DFT results

bare Ru(0001), surface Ru atom (bonded to 9 Ru, and to Si of the adsorbate; level with the adsorbate-free surface's top heavy atom) beside the adsorbed product of the step SiCl4 → SiCl3* + Cl*, coverage 0.99 per nm² by r²SCAN ΔSCF on r²SCAN+rVV10 geometries (remark: its lab check passed, but had no case like this; the product may have lower forms) => BE(Ru 3d5/2) relative to the Fermi edge with single-line experimental calibration 279.69 eV, Ru 3d5/2 chemical shift referenced to the substrate's own Ru 3d5/2 line -0.31 eV, ΔBE_initial(Ru 3d5/2) vs. substrate peak -0.39 eV, final-state (screening) contribution to the Ru 3d5/2 binding energy shift from the substrate line 0.08 eV